First-principles data

DFT-r2SCAN gives NPSr$_{2}$ in Cm (remark: doubtful: the cell and its end members may not have kept one structure) a mixing enthalpy with respect to C2/m SrN and C2/m SrP of 105.8 meV atom⁻¹.